When an O atom (bonded to 1 In and 3 Zn; 1.64 Å from the defect) at interstitial H (charge +1; as a hydroxyl; nearest metals Zn at 2.1 Å, Zn at 2.4 Å, In at 2.6 Å, In at 2.7 Å and Zn at 2.7 Å) in amorphous indium zinc oxide with an atomic In:Zn ratio of 1:3 is calculated with LAK on r²SCAN geometries (remark: such values missed their lab check; a learned potential made the glass; includes a lasting rearrangement of the glass), the ¹⁷O C_Q is -3.62 MHz.